Simulation summary

* Mo(110), with half a layer of O in threefold hollows (2×1), MoCl5 adsorbed, 1.12 nm² cell: r²SCAN+rVV10 (remark: includes a rearrangement of the surface; the adsorbed molecule has a nearly broken bond) nearest-neighbor distance from the molecule's Mo to surface O 1.98 Å, nearest-neighbor distance from the molecule's Cl to surface Mo 2.51 Å, maximum relative elongation of the molecule's Mo–Cl bonds on adsorption 26 %, q_Bader of the adsorbed molecule -0.74 e
* NH-covered TiN(111) with one group on every site that the next nitrogen layer would occupy, reaction MoF6 → MoF5* + F*, 0.93 nm² cell: rev-vdW-DF2//r²SCAN+rVV10 (remark: r2SCAN+rVV10 missed its lab check on barriers; a structure isn't fully relaxed; crowded by its periodic images; the adsorbed molecule is an ion) transition-state energy relative to the adsorbed state 1.31 eV
* amorphous HfO2 surface bearing 6.7 OH groups per nm², reaction Mo(NMe2)4 → Mo(NMe2)3* + NMe2* (Mo(NMe2)4 = tetrakis(dimethylamido)molybdenum), 1.19 nm² cell: HSE06-D3(BJ)//r²SCAN+rVV10 (remark: r2SCAN+rVV10 missed its lab check on barriers; a lower path may exist; a spin crossing wasn't calculated; a structure isn't fully relaxed; crowded by its periodic images; one patch of a glass that a learned potential made; other bonds change too; the path was followed in a higher electronic state) transition-state energy relative to the adsorbed state 1.48 eV, apparent activation energy relative to the separated reactants 0.09 eV
* Si(100)-(2×1), with one H on each dimer atom, carrying the product of Mo(cht)(CO)3 → Mo(cht)(CO)2* + CO, reaction Mo(cht)(CO)2* + H2 → MoH(CO)2(cht·H)* (and then MoC9H10O2 leaves to the gas), 1.18 nm² cell, gas at 10 Pa: transition-state theory on r²SCAN+rVV10 (remark: not checked against measurements; with estimated vibrations) Arrhenius activation energy E_a with the adsorbed state as initial state, T = 250 °C 1.13 eV, log10 of the pre-exponential factor for the reaction from the adsorbed state in s⁻¹ at 250 °C 11.0, lg(k/s⁻¹) for the reaction starting from the adsorbed state, 250 °C 0.1, log10 of the rate constant of the reverse reaction in s⁻¹ at 250 °C 9.0, lg of the reactive collision probability at the surface at 250 °C -12.4
* wurtzite CoO(0001) with 5.7 bridging OH per nm² (a model of cobalt's native oxide), carrying the product of O-H* + Mo(NtBu)2(NMe2)2 → O-Mo(NtBu)2(NMe2)* + HNMe2, reaction Mo(NtBu)2(NMe2)* + H2 → MoH(NtBu)(NHtBu)(NMe2)*, 1.40 nm² cell, gas at 10 Pa: transition-state theory on rev-vdW-DF2//r²SCAN+rVV10 (remark: not checked against measurements; the reference surface relaxed to a lower form; this method nearly closes the oxide's gap) Arrhenius activation energy E_a with the adsorbed state as initial state, T = 250 °C 1.05 eV, lg(k/s⁻¹) for the reaction starting from the adsorbed state, 250 °C -0.4, log10 of the rate constant of the reverse reaction in s⁻¹ at 250 °C 3.2, log10 of forward reaction events per site per second at 250 °C, disregarding the reverse reaction -7.7
* a-MoO3 surface (4.1 OH nm⁻²) representing the native oxide of molybdenum, reaction [C4H9O3P]H* + Ru(EtCp)2 → [C4H9O3P]Ru(EtCp)* + EtCpH (Ru(EtCp)2 = bis(ethylcyclopentadienyl)ruthenium) at a full inhibitor layer of butylphosphonic acid (bound by BuPO3H2 + OH* → PC4H10O3* + H2O; 3.4 per nm²), 1.46 nm² cell: rev-vdW-DF2//r²SCAN+rVV10 (remark: not checked against measurements; a structure isn't fully relaxed; may be too low, as electrons probably enter the slab's coarsely sampled conduction band; one patch of a glass that a learned potential made) E(adsorbed products) − E(separated reactants) 0.66 eV
* model Ru native oxide: disordered RuO2 overlayer on Ru(0001), 3.8 OH per nm², tetrakis(dimethylamido)hafnium adsorbed on a full inhibitor layer of butanethiol (bound by BuSH + OH* → C4H9S* + H2O; 3.8 per nm²), 1.57 nm² cell, gas at 10 Pa: transition-state theory on optB88-vdW//r²SCAN+rVV10 (remark: not checked against measurements; its electronic state is in doubt; one patch of a glass that a learned potential made; with estimated vibrations) base-10 logarithm of the equilibrium fractional coverage of the intact adsorbate at 250 °C, without reactions -5.1
* (0001)-oriented hexagonal La2O3 with a hydroxyl-terminated surface carrying 10.0 OH sites per nm², reaction [C4H9S]* + MoO2Cl2 → Cl* + [C4H9S]MoO2Cl at a full inhibitor layer of butanethiol (bound by BuSH + OH* → C4H9S* + H2O; 5.8 per nm²), less one molecule per cell,, 1.20 nm² cell: optB88-vdW//r²SCAN+rVV10 (remark: not checked against measurements; from a constrained structure, not a true saddle; other bonds change too; the products lie above the transition state; the slab has a lower form; the surface has many forms, and lower ones may exist) apparent activation energy relative to the separated reactants -0.60 eV
* a-TiO2 (4.1 OH nm⁻²) bearing O-Mo(CO)3(cht·H)* from O-H* + Mo(cht)(CO)3 → O-Mo(CO)3(cht·H)*, reaction Mo(CO)3(cht·H)* + H2 → MoH(CO)3(cht·H)* + H* (with that H on an atom that held the fragment), 1.46 nm² cell: optB88-vdW//r²SCAN+rVV10 (remark: not checked against measurements; one patch of a glass that a learned potential made) E(adsorbed products) − E(separated reactants) 0.28 eV
* bare W(110) surface, reaction Hf(MeCp)2Me2 → C14H19Hf* + H* (by C-H scission; Hf(MeCp)2Me2 = dimethylbis(methylcyclopentadienyl)hafnium) at a full inhibitor layer of aniline (bound by aniline → C6H6N* + ½ H2; 2.7 per nm²), less one molecule per cell,, 1.48 nm² cell: optB88-vdW//r²SCAN+rVV10 (remark: not checked against measurements) apparent activation energy relative to the separated reactants -0.52 eV, transition-state energy relative to the adsorbed state 0.75 eV, ΔE_TS, inhibited minus uninhibited surface, each at its best site 1.14 eV, E(adsorbed products) − E(separated reactants) -1.47 eV
* bare Co(0001) surface, reaction Ru(tmm)(CO)3 → Ru(tmm)(CO)2* + CO* (Ru(tmm)(CO)3 = tricarbonyl(trimethylenemethane)ruthenium) at a full inhibitor layer of butylphosphonic acid (bound by BuPO3H2 → PC4H10O3* + ½ H2; 5.4 per nm²), 1.47 nm² cell: r²SCAN+rVV10 (remark: not checked against measurements; a surface atom is drawn up, over an unknown barrier; from a constrained structure, not a true saddle) apparent activation energy relative to the separated reactants 3.82 eV, transition-state energy relative to the adsorbed state 4.16 eV, ΔE_TS, inhibited minus uninhibited surface, each at its best site 6.50 eV
* bare Cu(111) surface, reaction Si(NCO)4 → Si(NCO)3* + NCO*, 0.88 nm² cell: r²SCAN+rVV10 (remark: this method missed its lab check on barriers; a higher saddle may lie on the way; an unconfirmed saddle) transition-state energy relative to the adsorbed state 1.08 eV, apparent activation energy relative to the separated reactants 0.28 eV